α-quartz SiO2(0001) with 9.7 geminal silanols per nm², etch step (*O)SiF3 + FNO(g) → *ONO + SiF4(g) (FNO breaking the last Si-O back bond; once the site has reacted with 1 HF), 1.44 nm² cell | r2SCAN+rVV10 | calculated pre-reaction bandgap of the thin slab with surface states: 6.26 eV | calculated thin-slab E_gap incl. surface states after reaction and desorption of any volatile product: 3.45 eV
Cu (Fm-3m), ordered substitutional alloy with Y occupying 1/16 of the Cu sites, neutral Cu15Y cell of symmetry Im-3m, in tension along [110], other stresses relaxed | r²SCAN | ΔV/V_0 at 6.2% tensile strain: 1.0 % | ΔV/V_0 at 6.9% tensile strain: 1.0 % | ΔV/V_0 at 7.5% tensile strain: 1.0 %
amorphous ternary oxide containing indium and gallium in a mole ratio of 1 to 2, Ga atom (bonded to 4 O at 1.81 to 1.88 Å), defect-free, quenched sample 6 | r2SCAN with semicore states (remark: such values missed their lab check; a learned potential made the glass) | quadrupole interaction constant C_Q of the ⁷¹Ga nucleus: 27.5 MHz
TaN (P-62m), diffusion of interstitial Br, at rest Br takes a site of N and pushes that atom out | PBEsol on rescaled r2SCAN geometries (remark: not checked against measurements; the small cell strains the interstitial, raising its energy; the small cell strains the saddle, raising its energy; a lower path may have been missed) | migration energy E_m along [001] excluding zero-point energy: 3.61 eV | E_m along [001] (incl. r2SCAN ZPE): 3.60 eV
amorphous In-Ga-Zn-O (In:Ga:Zn = 3:1:2), O atom (neighbours Ga at 1.98 Å (which has 4 O), Zn at 2.11 Å (4 O), In at 2.12 Å (5 O), Ga at 2.22 Å (5 O); 2.39 Å from the defect) at an O vacancy (charge 0; the missing O was bonded to 3 In and 1 Ga; nearest metals In at 1.5 Å, Ga at 1.8 Å, In at 2.3 Å, In at 2.4 Å and Zn at 3.0 Å), 1 eV broadening, energy scale calibrated to ZnO's measured peak | LAK with a full core hole on r2SCAN geometries (remark: not checked against measurements; a learned potential made the glass; it may ionize in a larger cell) | oxygen K-edge photoabsorption cross section at peak 1 of 3: 0.81 Mb | X-ray absorption cross-section σ at the 2nd of 3 O K-edge peaks: 0.74 Mb | photoabsorption cross-section σ at the 3rd of 3 O K-edge peaks: 0.49 Mb
amorphous ternary oxide containing indium and gallium in a mole ratio of 1 to 1, Ga atom (neighbours O at 1.84, 1.86 and 1.92 Å; H at 1.57 Å; nearest metal Ga at 3.25 Å; 1.57 Å from the defect) at an O vacancy holding one H (charge 0; as H on metal; the missing O was bonded to 3 In and 1 Ga; nearest metals Ga at 2.1 Å, In at 2.5 Å, In at 2.7 Å, In at 3.2 Å and In at 3.2 Å) | r²SCAN (remark: a learned potential made the glass; this form is never the stable one in HSE06) | spin-up minus spin-down s-electron count in the atomic PAW sphere: 0.006 electrons | p-projected spin density integrated over the atomic PAW sphere: 0.010 electrons | d-orbital spin population in the atom's PAW sphere: 0.001 electrons
Ge(111), with one H on each top Ge atom, etch step (*Ge)2GeI2 + I(g) → (*Ge)GeI3 + *Ge• (I• breaking the Ge-Ge back bond; once the site has reacted with 1 HI), 1.25 nm² cell | rev-vdW-DF2//r2SCAN+rVV10 (remark: not checked against measurements; its electronic state is in doubt; without the halogen atom's spin-orbit coupling) | energy of the product relative to the separated reactants: -0.99 eV
fluorinated β-Ga2O3(010), with 11.6 F per nm², reaction Ga* + 3 F* + 2 THF(g) → Ga vacancy + GaF3(THF)2(g) at a top Ga atom (originally bonded to 3 F and 2 O), 1.37 nm² cell | ωB97M-V//r2SCAN+rVV10 (remark: not checked against measurements; the surface is metastable, as it has a lower form) | net reaction energy per atom removed: 2.61 eV
NH2/NH-terminated a-Si3N4 (4.3 NH2 nm⁻², 4.3 NH nm⁻²), etch step (*N)3Si(NH2) + HF(g) + HF(g) → (*N)3SiF + HF(g) + NH3(g) (HF replacing NH2, with a second HF as the proton's relay), at the Si that starts bonded to N at 1.72, N at 1.75, N at 1.77 and N at 1.77 Å, whose 1.72 Å bond breaks, 1.16 nm² cell | RPBE//r2SCAN+rVV10 (remark: r2SCAN+rVV10 missed its lab check on barriers; a higher saddle may lie on the way; its edge-sharing tetrahedra may be unusually reactive; one patch of a glass that a learned potential made; one site of one small amorphous model; the saddle covers only a later part of the step; the surface is metastable, as it has a lower form) | E_TS (relative to separated reactants): 0.04 eV
HfO2 (Pca2_1), Zr_Hf-Ti_Hf associate, charge -2, spin 1, about C1 symmetry, nucleus: O with 1 Zr at 2.04 Å and 2 Hf at 2.10 to 2.14 Å, 3.56 Å from the atom with the most spin | HSE (remark: the electron may be partly the host's own) | p-projected spin magnetization within the atom's PAW sphere: 0.004 electrons
amorphous In-Ga-Zn-O (In:Ga:Zn = 3:1:1), interstitial H (charge 0; as H on metal; nearest metals Zn at 1.7 Å, In at 1.9 Å, In at 3.4 Å, In at 3.5 Å and Zn at 3.6 Å) | HSE (remark: not checked against measurements; a learned potential made the glass; the structure isn't a minimum in HSE06) | energy relative to the mean of the two neighbouring charge states, positive if this form is never stable, counting only the hydride at -1: 2.53 eV
AlN(10-10) slab with each top Al terminated by a single NH2 and each top N by a single H, C atom (in C5H5Mg; bonded to H and 2 C; one of 2 alike) of the adsorbed product of the step N-H* + MgCp2 → N-Mg(C5H5)* + CpH, coverage 1.08 per nm² | HSE06 ΔSCF on r2SCAN+rVV10 geometries (remark: not checked against measurements; the product may have lower forms) | chemical shift of the C 1s binding energy against C with H, 2 C and Mg neighbours in magnesocene vapour: -1.61 eV
gaseous Co(CO)(NO)(thf), name: carbonyl(nitrosyl)(tetrahydrofuran)cobalt | B2GP-PLYP-D3(BJ)//ωB97X-D3(BJ) (remark: not checked against measurements) | vertical IP: 6.74 eV | IP_ad: 6.36 eV | adiabatic electron affinity (anion is a weakly bound complex of fragments): 1.13 eV
VN (P-6m2), point defect K_V | PBEsol on r2SCAN geometries (remark: not checked against measurements; a structure wasn't relaxed in its final electronic state) | dissolution energy of K with elemental bulk K and V as reference states: 9.98 eV
amorphous ternary oxide containing indium and gallium in a mole ratio of 3 to 1, O atom (bonded to 3 In and 1 Ga; 3.50 Å from the defect) at an O vacancy (charge 0; the missing O was bonded to 3 In; nearest metals In at 1.6 Å, In at 2.2 Å, In at 2.6 Å, In at 2.8 Å and Ga at 3.0 Å) | r²SCAN (remark: such values missed their lab check; a learned potential made the glass) | nuclear quadrupole coupling constant C_Q of ¹⁷O: 2.01 MHz | EFG asymmetry parameter η: 0.77
the reaction Mo(CH2CHCHCH2)3* → Mo(CH2CHCHCH2)2(CH2CHCCH2)* + H* on Mo(110) precovered with 9.1 CO per nm², 1.75 nm² cell | optB88-vdW//rev-vdW-DF2 (remark: the same calculation in rev-vdW-DF2 missed its lab check on clean surfaces' barriers; it binds differently on the clean surface) | change in transition-state energy from the clean surface, with both energies relative to the gas: 5.40 eV
h-BN, V_N-Si_B associate, at the measured lattice, charge +1, spin 1/2, about C2 symmetry, nucleus: N with 3 B at 1.42 to 1.47 Å, 1.42 Å from the atom with the most spin, mean of 2 alike | DD-PBE0 on HSE06 geometries | ¹⁴N isotropic hyperfine coupling constant: 2.15 MHz | ¹⁴N dipolar HFCC A_dip (A∥ = A_iso + 2A_dip): 0.90 MHz | ¹⁴N nuclear quadrupole coupling constant: -0.55 MHz | net unpaired spin inside the atomic Voronoi polyhedron: 0.005 electrons
O3 on EtCp-precovered Ru(10-15) (1.8 EtCp/nm²), 1.69 nm² cell | r2SCAN+rVV10//rev-vdW-DF2 (remark: the same calculation in rev-vdW-DF2 missed its lab check on clean surfaces; includes a transfer of charge that depends on the cell, and is probably overstated; an adsorbed state may be short-lived; only a state on top of the layer, and a chemisorbed one may have been missed; it may split as it lands) | E_ad (negative = bound): -1.26 eV
reaction SiH4* → SiH3* + H* on Si-terminated IrSi(011) (axes b < a < c) precovered with 2.5 CH2CHCH2 per nm², 1.57 nm² cell | harmonic transition-state theory on rev-vdW-DF2 (remark: this method missed its lab check on clean surfaces' barriers) | log10 of the forward rate coefficient in s⁻¹ at 200 °C: 10.3 | log10 of the forward rate coefficient in s⁻¹ at 300 °C: 10.4 | log10 of the forward rate coefficient in s⁻¹ at 400 °C: 10.5 | log10 of the reverse rate constant in s⁻¹ at 300 °C, per site at unit coverages: -4.6
Si-O cleavage by aqueous acetic acid in a SiF3-OSiH3 cluster representing SiO2, 3 further explicit waters, etchant at 1 mol/L, associative path | ωB97M-V/SMD//B3LYP-D4 (remark: this method missed its lab check) | ΔG(INT3, adduct) vs. separated reactants at 25 °C: 32.7 kJ mol⁻¹ | G_rel of the 4th TS (Si–O bond-breaking step, 25 °C, separated reactants as reference): 50.1 kJ mol⁻¹ | Gibbs energy ΔG of the post-reactive complex relative to the reactants at infinite separation (25 °C): 31.0 kJ mol⁻¹
c-Si, Pt_Si-N_Si associate, net spin 0 μB at charge +1 and 1 μB at charge 0 | DD-r2SCAN (remark: one charge is never the lowest (negative U); such values missed their lab check) | emission FWHM at 0 K for electron capture in charge state +1: 0.11 eV | emission FWHM at 0 K for hole capture in charge state 0: 0.12 eV
isolated Cr adatom on a 1T-ZrS2 monolayer | GGA-PBEsol (remark: the same calculation in r2SCAN+rVV10 missed its lab check on barriers; a closer site of lower spin may have been missed) | activation energy for adatom hopping along the easiest direction: 0.906 eV
amorphous Ga-Zn oxide (Ga:Zn = 1:2), O atom (bonded to 4 Zn; 3.94 Å from the defect) at an O vacancy holding one H (charge +1; as H on metal; the missing O was bonded to 1 Ga and 3 Zn; nearest metals Ga at 1.8 Å, Zn at 2.3 Å, Zn at 2.4 Å, Zn at 2.5 Å and Zn at 3.6 Å) | LAK on r2SCAN geometries (remark: such values missed their lab check; a learned potential made the glass) | nuclear quadrupole coupling constant C_Q of ¹⁷O: -1.68 MHz
single Fe adatom on 1L-MoTe2 | rev-vdW-DF2 (remark: the same calculation in r2SCAN+rVV10 missed its lab check on metal adatoms) | E_ad, free-atom reference (negative for exothermic adsorption): -1.835 eV